DFT results

Compound	Space group	Case	Theory	Remark	Result
clean Cu(111) surface	-	(cyclopentadienyl)tris(dimethylamido)hafnium adsorbed on a full inhibitor layer of acetylacetone (enol) (bound by Hacac → C5H7O2* + ½ H2; 2.7 per nm²), 1.48 nm² cell, gas at 10 Pa	transition-state theory on optB88-vdW//r²SCAN+rVV10	not checked against measurements; the inhibitors move aside, over an unknown barrier; with estimated vibrations	log10 of the equilibrium fractional coverage by the intact molecule, ignoring reactions (250 °C) -6.3
AlMe2(OiPr) adsorbed on Si(100)-(2×1), with one F on each dimer atom	-	coverage 0.85 per nm², intact	ωB97M-V//r²SCAN+rVV10	not checked against measurements; counts from the monomer, though the vapour can be largely dimers; at best metastable, as a reacted form is lower in r2SCAN+rVV10	adsorption energy (negative if bound) -1.35 eV
wurtzite GaN	P63mc	interstitial Mo, in its lowest form at each charge	DD-r²SCAN	not checked against measurements	lowest principal value of the elastic dipole (positive if it expands the crystal) (charge +3, Fermi level at the valence band top) 16.1 eV; middle principal value of the elastic dipole (positive if it expands the crystal) (charge +3, Fermi level at the valence band top) 27.9 eV; highest principal value of the elastic dipole (positive if it expands the crystal) (charge +3, Fermi level at the valence band top) 29.5 eV
bare W(110)	-	reaction HfCp(NMe2)3 → C11H22HfN3* + H* (by C-H scission; HfCp(NMe2)3 = (cyclopentadienyl)tris(dimethylamido)hafnium) at a full inhibitor layer of thiophene (bound by thiophene → C4H4S*; 2.7 per nm²), less one molecule per cell,, 1.48 nm² cell, gas at 10 Pa	transition-state theory on optB88-vdW//r²SCAN+rVV10	not checked against measurements; from a constrained structure, not a true saddle; its electronic state is in doubt; the true top may be higher; with estimated vibrations	log10 of the rate constant of the reaction from the adsorbed state in s⁻¹ (250 °C) 8.6; log10 of the reverse rate constant in s⁻¹ (250 °C) 4.8; log10 of the reaction probability per collision (250 °C) -0.7
monoclinic ZrO2	P21/c	Ge on Zr's site next to interstitial F, charge -3, atom: O with 1 Ge at 1.94 Å, 2 Zr at 2.07 to 2.12 Å and 1 F at 2.47 Å, 1.9 Å from the defect	PBEsol ΔSCF on r²SCAN geometries	such values missed their lab check	core-level O 1s binding-energy shift (relative to the same site in the perfect crystal) -0.66 eV; core-level O 1s binding-energy shift (relative to the mean over O's sites in the perfect crystal) -0.88 eV
one He atom on free-standing pristine monolayer InSe	-	-	transition-state theory on rev-vdW-DF2 on r²SCAN+rVV10 geometries	not checked against measurements; rough, by a factor of ten or more; no tunnelling	log10 of the rate of crossing the barrier through the sheet in s⁻¹ (per opening, from the gas at 1 bar, 25 °C) -16.8; log10 of the rate of crossing the barrier through the sheet in s⁻¹ (per opening, from the gas at 1 bar, 400 °C) -3.6
wurtzite AlN doped with 33.3% Yb on the cation sites	-	stress-free, one quasi-random Al32Yb16N48 cell	r²SCAN+rVV10	not checked against measurements	lattice constant a 3.322 Å; lattice constant c 5.121 Å
Rh	Fm-3m	Ag on Rh's site at the 1/2⟨110⟩ edge dislocation, Burgers vector 1/2⟨110⟩, line along ⟨112⟩, glide plane (111), one defect per 9.3 Å of line	PBEsol	-	distance from Ag to its nearest atom (in the bulk) 2.71 Å; Löwdin charge of Ag (in the bulk) 0.50 e
gaseous ZrClBr2⁻	-	triplet, anion of: dibromochlorozirconium	ωB97X-D3(BJ)	a ground state's spin is unsure	Hirshfeld charge on the Zr atom 0.11 e; Hirshfeld charge on the Cl atom -0.34 e; Hirshfeld charge on each Br atom -0.38 e; Hirshfeld spin population on the Zr atom 1.81; Hirshfeld spin population on the Cl atom 0.03; Hirshfeld spin population on each Br atom 0.08
α-quartz O2Si	P3221, no. 154	C dopant on a Si site, charge +1, spin 1/2, about C1 symmetry, nucleus: C with 3 O at 1.27 to 1.28 Å, part of the defect, 2.48 Å from the atom with the most spin	r²SCAN on HSE06 geometries	-	net spin on the atom (in its Voronoi cell) -0.001 electrons
the reaction (CH3)2NNH2* → N(CH3)2* + NH2* on Mo(110)	-	-	RPBE//rev-vdW-DF2	-	activation barrier from the adsorbed reactant 0.32 eV; energy of the transition state relative to the gas-phase reactant -0.29 eV
gas-phase reaction C2H4 → CH2CH + H	-	-	optB88-vdW//PBE0-D3(BJ)	-	reaction enthalpy at 298 K 452.4 kJ/mol
a free-standing (110) film of 8 cation layers cut from polar orthorhombic (Pca21) Hf0.5Zr0.5O2	-	polar axis c, Hf and Zr in alternate planes, with 1 H2O taken up on each face per 37 Å² cell	r²SCAN+rVV10	not checked against measurements	change from the bulk in the spacing between cation layers 1 and 2 (counted from the surface, mean of both faces) -7.5 %; change from the bulk in the spacing between cation layers 2 and 3 (counted from the surface, mean of both faces) 3.3 %; change from the bulk in the spacing between cation layers 3 and 4 (counted from the surface, mean of both faces) -1.9 %; change from the bulk in the spacing between cation layers 4 and 5 (counted from the surface, mean of both faces) 1.0 %
amorphous 2:2:1 indium-gallium-zinc oxide	-	In atom (bonded to 5 O at 2.03 to 2.26 Å), defect-free, quenched sample 1	r²SCAN with semicore states	such values missed their lab check, which had only other elements; a learned potential made the glass	quadrupole coupling C_Q of ¹¹⁵In -170 MHz
ZB InP	-	Ir dopant on an In site, net spin 2 μB at charge 0 and 3 μB at charge -1	r2SCAN	the spin is unsure	mass-weighted displacement ΔQ between the charge states (0/-1) 2.29 amu^½ Å; largest displacement of an atom between the charge states (0/-1) 0.09 Å
CaHfO3 with the perovskite structure	-	stress-free, space group Pnma	HSE06 on r²SCAN+rVV10 geometries	not checked against measurements	calculated band gap 6.17 eV